[r²SCAN] PtLa2CaSr (P4/mmm): partial DOS of Sr 4d states at E_F per eV and Sr atom = 0.77, partial DOS of Ca 3d states at E_F per eV and Ca atom = 0.36, partial DOS of La 5d states at E_F per eV and La atom = 1.39, partial DOS of La 4f states at E_F per eV and La atom = 0.11, partial DOS of Pt 5d states at E_F per eV and Pt atom = 0.097
[r²SCAN] Al4PtCo3 (P4/mmm): partial DOS of Pt 5d states at E_F per eV and Pt atom = 0.22, partial DOS of Co 3d states at E_F per eV and Co atom = 0.31, partial DOS of Al 3p states at E_F per eV and Al atom = 0.13
[r²SCAN] Fe4Hf3Ge4 (Immm): partial DOS of Hf 5d states at E_F per eV and Hf atom = 0.48, partial DOS of Fe 3d states at E_F per eV and Fe atom = 0.61, partial DOS of Ge 4s states at E_F per eV and Ge atom = 0.005, partial DOS of Ge 4p states at E_F per eV and Ge atom = 0.12
[r²SCAN] Bi2AuRh2 (P4/mbm): partial DOS of Rh 4d states at E_F per eV and Rh atom = 0.81, partial DOS of Au 5d states at E_F per eV and Au atom = 0.087, partial DOS of Bi 6s states at E_F per eV and Bi atom = 0.14, partial DOS of Bi 6p states at E_F per eV and Bi atom = 0.32
[r²SCAN] PdSbO4 (I41md): partial DOS of Pd 4d states at E_F per eV and Pd atom = 0.31, partial DOS of Sb 5s states at E_F per eV and Sb atom = 0.003, partial DOS of Sb 5p states at E_F per eV and Sb atom = 0.012, partial DOS of O 2p states at E_F per eV and O atom = 0.079
[r²SCAN] Al3RhCa2 (R-3m): partial DOS of Ca 3d states at E_F per eV and Ca atom = 0.35, partial DOS of Rh 4d states at E_F per eV and Rh atom = 0.47, partial DOS of Al 3p states at E_F per eV and Al atom = 0.39
[r²SCAN] InRuCo2N (P4/mmm): partial DOS of Co 3d states at E_F per eV and Co atom = 0.53, partial DOS of Ru 4d states at E_F per eV and Ru atom = 0.47, partial DOS of In 5s states at E_F per eV and In atom = 0.027, partial DOS of In 5p states at E_F per eV and In atom = 0.085, partial DOS of N 2p states at E_F per eV and N atom = 0.14
[r2SCAN+rVV10] KMo3S3 (P63/m): partial DOS of Mo 4d states at E_F per eV and Mo atom = 0.014, partial DOS of S 3p states at E_F per eV and S atom = 0.002
[r²SCAN] Zn6Co5Mn (Immm): partial DOS of Mn 3d states at E_F per eV and Mn atom = 0.35, partial DOS of Co 3d states at E_F per eV and Co atom = 0.57, partial DOS of Zn 3d states at E_F per eV and Zn atom = 0.012
[r²SCAN] NiZnP (F-43m): partial DOS of Ni 3d states at E_F per eV and Ni atom = 0.52, partial DOS of Zn 3d states at E_F per eV and Zn atom = 0.024, partial DOS of P 3p states at E_F per eV and P atom = 0.51
[r²SCAN] BiZnAu6 (P4/mmm): partial DOS of Au 5d states at E_F per eV and Au atom = 0.10, partial DOS of Zn 3d states at E_F per eV and Zn atom = 0.007, partial DOS of Bi 6s states at E_F per eV and Bi atom = 0.036, partial DOS of Bi 6p states at E_F per eV and Bi atom = 0.77
[r²SCAN] Ni5BaSi3 (Cmcm): partial DOS of Ba 5d states at E_F per eV and Ba atom = 0.36, partial DOS of Ni 3d states at E_F per eV and Ni atom = 0.47, partial DOS of Si 3p states at E_F per eV and Si atom = 0.34